Simulation summary

## NaCuHg2F8 (Cmmm)
r²SCAN results
net magnetic moment: 0.00 μB/atom

## V12Al3C8 (P63/mcm)
r²SCAN results
states at the Fermi level per eV per atom of its element (V 3d): 0.81
states at the Fermi level per eV per atom of its element (Al 3p): 0.077
states at the Fermi level per eV per atom of its element (C 2p): 0.037

## Sn5SrTe6 (C2/m, no. 12)
r2SCAN+rVV10 shifted to the HSE06 gap results
refractive index at 589 nm (at 35° from c): 3.84
refractive index at 589 nm (at 55° from a): 5.21
refractive index at 589 nm (along b): 5.45

## Ag3Ga2Mg3 (P-62m, no. 189)
r²SCAN results
nearest neighbours (Ag–Ga): 2.76 Å
nearest neighbours (Mg–Ga): 2.78 Å

## titanium aluminide (Cmcm, no. 63)
r²SCAN results
resistivity times mean free path along worst axis: 18.7 ×10⁻¹⁶ Ω m²

## C13H14N6O3 (P-1)
HSE results
calculated least direct gap: 4.27 eV
calculated band gap with spin-orbit coupling: 4.25 eV

## Cl4I2Rb2Th (I4/mmm, no. 139)
r2SCAN+rVV10 results
mean Bader charge (Rb): 0.88 e
mean Bader charge (Th): 2.47 e
mean Bader charge (I): -0.65 e
mean Bader charge (Cl): -0.73 e

## AgLaSe3Sn (Pnma, no. 62)
r2SCAN+rVV10 results
formation energy: -1.10 eV/atom

## Ba8MgZn2 (C2/m, no. 12)
r²SCAN results
magnetisation: 0.027 T
spin polarisation at Fermi level: 14 %

## Ca3N6PuTh2 (C2/m, no. 12)
r²SCAN results
hole mass (at 2° from a): 1.4 m_e
hole mass (along b): 2.7 m_e
hole mass (at 2° from the normal to the ab plane): 4.2 m_e

## MgZr2TaN4 (P2/m)
r²SCAN results
plasma frequency: 5.97 eV
rms Fermi velocity: 7.64 ×10⁵ m/s
resistivity times mean free path: 11.3 ×10⁻¹⁶ Ω m²
lowest plasma frequency: 5.35 eV
highest plasma frequency: 6.50 eV
resistivity times mean free path along best axis: 10.2 ×10⁻¹⁶ Ω m²

## CaGa4In2 (Cmcm, no. 63)
r²SCAN results
resistivity times mean free path along worst axis: 60.5 ×10⁻¹⁶ Ω m²

## C3Hf4In3Zr2 (C2/c, no. 15)
r²SCAN results
mean Bader charge (Hf): 1.62 e
mean Bader charge (Zr): 1.60 e
mean Bader charge (In): -0.94 e
mean Bader charge (C): -2.29 e

## La3Ti4O12 (Pnma)
r2SCAN+U results
volume: 12.4 Å³/atom

## GaMg3Pd2 (P4/mmm, no. 123)
r²SCAN results
absorption of a small sphere in water (400 to 700 nm): 19 μm²/μm³
absorption of a small sphere in water (700 to 1350 nm): 2.7 μm²/μm³

## C7H12AgNO3S (C2, no. 5)
r2SCAN+rVV10 results
hole mass (along b): 1.1 m_e
hole mass (along a): 36 m_e

## SrEuCu2Se2F2 (P4mm)
r²SCAN results
distance to the next valence band of its spin: 0.00 eV
distance to the valence top of the other spin: 1.31 eV

## IrMg4Zn (I4/mcm, no. 140)
r²SCAN results
states at the Fermi level: 0.44 per eV per atom

## NiP2TeO8 (P-1)
r2SCAN+U results
net magnetic moment: 0.00 μB/atom

## ClHOTl2 (P21/m, no. 11)
r2SCAN+rVV10 results
electron mass within layers: 0.31 m_e
electron density of states mass: 0.61 m_e
effective density of conduction states at 300 K: 1.2e+19 per cm³
distance to the next conduction band: 0.00 eV
hole mass: 1.9 m_e
hole mass within layers: 2.2 m_e

## CoO12Re2Sr4 (R-3m, no. 166)
HSE results
sizes of the largest moments within atomic spheres (Co): 2.64 μB

## C4H6CdClN3O3S (P-1, no. 2)
r2SCAN+rVV10 results
mean Bader basin volume (Cd): 15.0 Å³
mean Bader basin volume (C): 8.3 Å³
mean Bader basin volume (O): 16.4 Å³
mean Bader basin volume (N): 12.2 Å³
mean Bader basin volume (H): 5.2 Å³
mean Bader basin volume (S): 4.9 Å³

## Ir2Si2Zr (I4/mmm, no. 139)
r²SCAN results
resistivity times mean free path along worst axis: 17.1 ×10⁻¹⁶ Ω m²

## SrTl2 (P63/mmc, no. 194)
r²SCAN results
mean Bader basin volume (Sr): 21.7 Å³
mean Bader basin volume (Tl): 36.4 Å³

## CaCuScTe3 (Pnma, no. 62)
r2SCAN+rVV10 results
distance to the next valence band: 0.00 eV

## lead uranate (C2/c, no. 15)
r2SCAN shifted to the HSE06 gap with spin–orbit coupling results
onset of direct absorption at 1 per μm: 3.43 eV
calculated onset above band gap: 0.09 eV
onset of direct absorption at 10 per μm: 4.11 eV
direct absorption at 589 nm: 0.00 per μm
efficiency of an ideal solar cell 0.5 μm thick by direct absorption: 1.6 %

## CrCs2S4Ti (Fddd, no. 70)
r2SCAN+rVV10 results
field gradient Vzz (S): 3.55 ×10²¹ V/m²
field gradient's asymmetry (S): 0.11
quadrupole coupling size (S): 5.95 MHz
highest NQR line (S): 2.98 MHz

## Ba2MnBr6 (P21/c)
r2SCAN+U+rVV10 results
field gradient Vzz (Ba): 3.41 ×10²¹ V/m²
field gradient's asymmetry (Ba): 0.98
quadrupole coupling size (Ba): 19.4 MHz
highest NQR line (Ba): 11.2 MHz
field gradient Vzz (Mn): 2.15 ×10²¹ V/m²
field gradient's asymmetry (Mn): 0.90

## O12Re2Tm5 (C2/m, no. 12)
r²SCAN results
elastic constant (C11): 337 GPa
elastic constant (C12): 111 GPa
elastic constant (C13): 137 GPa
elastic constant (C22): 369 GPa
elastic constant (C23): 91.2 GPa
elastic constant (C33): 329 GPa

## Ga2Pu (P6/mmm, no. 191)
r²SCAN results
sizes of spin moments (with spin-orbit coupling, Pu): 4.87 μB
net spin moment (with spin-orbit coupling): 5.40 μB per formula unit

## C6H15Cl2N (P-1, no. 2)
r2SCAN+rVV10 results
distance to the next valence band: 0.01 eV

## Cu2GaPt8 (C2/m, no. 12)
r²SCAN results
states at Fermi level with spin-orbit coupling: 0.72 per eV per atom